Computed values

BPTeSe<sub>3</sub> (P1, no. 1) | r2SCAN+rVV10 | formation energy per atom: -0.13 eV per atom
Al2TeS4 (P-1) | r2SCAN+rVV10 | formation energy per atom: -0.84 eV per atom
Zr<sub>2</sub>B<sub>2</sub>N (R-3m, no. 166) | r²SCAN | formation energy per atom: -1.40 eV per atom
TaSi (C2/c, no. 15) | r²SCAN | formation energy per atom: -0.46 eV per atom
Ge2MoN4 (P63/mmc), no spin | r²SCAN | formation energy per atom: -0.35 eV per atom
SnWO<sub>5</sub> (P2<sub>1</sub>/c, no. 14) | r2SCAN+rVV10 | formation energy per atom: -2.12 eV per atom
Cr<sub>5</sub>CoGa<sub>2</sub> (P4/mmm, no. 123) | r²SCAN | formation energy per atom: -0.05 eV per atom
Ir<sub>2</sub>Si<sub>3</sub> (P2<sub>1</sub>/c, no. 14) | r²SCAN | formation energy per atom: -0.51 eV per atom
VMn3Al2 (P-3m1) | r²SCAN | formation energy per atom: -0.35 eV per atom
MnGeS3 (P-1) | r2SCAN+rVV10 | formation energy per atom: -0.64 eV per atom
ZnNi<sub>3</sub>O<sub>4</sub> (P-3m1, no. 164) | r2SCAN+U | formation energy per atom: -1.32 eV per atom
Sr2Lu2O5 (P21/m) | r²SCAN | formation energy per atom: -3.44 eV per atom